| formula | symmetry | system | method | result |
|---|---|---|---|---|
| FrDy2AlO5 | P2 | - | r²SCAN | volume 15.8 Å3/atom |
| Cu2NiWS5 | P-42_1m, no. 113 | - | r2SCAN+rVV10 | density 4.90 g/cc; decomposition energy ΔEd (compound minus competing phases) 77 meV atom⁻¹; cohesive energy per atom 4.58 eV/atom; D(EF) 0.20 per eV per atom |
| CoMn3O4 | Amm2, no. 38 | - | r2SCAN+U | net magnetization 0.00 μB/atom |
| Fe3O4 | Imma | double counting: following, bands: pbesol, kelvin: 600 | PBEsol+DMFT at 600 K | magnetic-ion share of the DOS at whichever edge of that gap has the smaller share 72 % |